First-principles data

| formula | space group | case | theory | remark | result |
|---|---|---|---|---|---|
| half-Heusler LuNiBi | - | - | r2SCAN | - | lowest optical phonon at the zone centre (negative if imaginary) 132.2 cm⁻¹ |
| monoclinic Al1 As4 B1 Ga2 | Pm | - | PET-OMat-S+D3(BJ) (machine-learned potential) | - | lowest optical phonon at the zone centre (negative if imaginary) 47.81 cm⁻¹ |
| MoTe2 | - | sheet, +1.2% uniaxial strain along a shortest lattice vector | MACE-MPA-0 (machine-learned potential) | - | lowest optical phonon at the zone centre (negative if imaginary) 109.6 cm⁻¹ |
| orthorhombic Si4 Ta1 Ti2 V1 | Pmm2 | - | PET-OMAD-S (machine-learned potential) | doubtful: it relaxed to a cell whose proportions differ from the given one's by over 8% | lowest optical phonon at the zone centre (negative if imaginary) 116.8 cm⁻¹ |
| tetragonal Co2 Ga1 Nb1 | P4/mmm | - | PBE | - | lowest optical phonon at the zone centre (negative if imaginary) 142.5 cm⁻¹ |
| orthorhombic La<sub>2</sub>Hf<sub>2</sub>O<sub>7</sub> (LHO) | Cmc2<sub>1</sub> | - | SevenNet-l3i5 (machine-learned potential) | - | lowest optical phonon at the zone centre (negative if imaginary) 34.50 cm⁻¹ |
| hexagonal NbC (columbium carbide) | P6<sub>3</sub>/mmc | - | r2SCAN | - | lowest optical phonon at the zone centre (negative if imaginary) 238.4 cm⁻¹ |
| Se1 Te1 W1 | - | two-dimensional crystal | Stillinger-Weber (force field) | - | lowest optical phonon at the zone centre (negative if imaginary) 96.33 cm⁻¹ |
| Al4SbP3 | P-43m | -1% uniaxial strain along [001] | GFN1-xTB (tight binding) | - | lowest optical phonon at the zone centre (negative if imaginary) 72.92 cm⁻¹ |
| tetragonal Co1 La1 Pt1 Si2 | I-4m2 | - | PET-OMat-S (machine-learned potential) | - | lowest optical phonon at the zone centre (negative if imaginary) 113.3 cm⁻¹ |
| C | - | sheet, +1% uniaxial strain in its plane, at right angles to a shortest lattice vector, other dimensions held | PBE | - | lowest optical phonon at the zone centre (negative if imaginary) 874.8 cm⁻¹ |
| NaMgAs | P4/nmm | +0.75% uniaxial strain along [001] | PBE | - | lowest optical phonon at the zone centre (negative if imaginary) 82.95 cm⁻¹ |
| orthorhombic Cu3 W4 | Fmm2 | - | EAM (force field) | doubtful: it relaxed to a cell whose proportions differ from the given one's by over 8% | lowest optical phonon at the zone centre (negative if imaginary) 14.97 cm⁻¹ |
| monoclinic Mo5 Ru3 | C2/m | - | PET-MAD-S 1.6 (machine-learned potential) | - | lowest optical phonon at the zone centre (negative if imaginary) -66.09 cm⁻¹ |
| As2Se3 | C2/m | +2% biaxial strain in the (100) plane, other dimensions held | PBE+D3(BJ) | - | lowest optical phonon at the zone centre (negative if imaginary) 47.85 cm⁻¹ |
| hexagonal Nb1 Sb2 W1 | P-6m2 | - | MACE-MPA-0 (machine-learned potential) | doubtful: it relaxed to a cell whose proportions differ from the given one's by over 8% | lowest optical phonon at the zone centre (negative if imaginary) 116.3 cm⁻¹ |
| InBiPBr | - | sheet, +4% biaxial strain in its plane | PBEsol | - | lowest optical phonon at the zone centre (negative if imaginary) 58.56 cm⁻¹ |
| PtSiCSn | R3m | at 16 GPa | rev-vdW-DF2 | - | lowest optical phonon at the zone centre (negative if imaginary) 87.29 cm⁻¹ |
| Pt4GeSi | Pmmn | - | MACE-MPA-0 (machine-learned potential) | doubtful: it relaxed to a cell whose proportions differ from the given one's by over 8% | lowest optical phonon at the zone centre (negative if imaginary) -129.8 cm⁻¹ |
| orthorhombic Co3 Pd1 Ru1 Si10 | Imm2 | - | MACE-MPA-0 (machine-learned potential) | - | lowest optical phonon at the zone centre (negative if imaginary) 60.62 cm⁻¹ |
| WS<sub>2</sub> (tungsten(IV) sulfide) | - | two-dimensional crystal, both in-plane lattice constants changed by +2% | PBE | - | lowest optical phonon at the zone centre (negative if imaginary) 280.3 cm⁻¹ |
| trigonal C1 Ge1 Sn1 Ti1 | P3m1 | - | MACE-MPA-0 (machine-learned potential) | doubtful: it relaxed to a cell whose proportions differ from the given one's by over 8% | lowest optical phonon at the zone centre (negative if imaginary) 50.76 cm⁻¹ |
| Ru3Ga2Sb2 | C2/m | - | PET-OMat-S (machine-learned potential) | - | lowest optical phonon at the zone centre (negative if imaginary) 69.84 cm⁻¹ |
| trigonal Mg2 N2 Sr1 | P-3m1 | -2.4% (0001) biaxial strain | PBE | - | lowest optical phonon at the zone centre (negative if imaginary) 131.8 cm⁻¹; mean electronic relative permittivity 6.135; long-wavelength refractive index (mean over directions) 2.477 |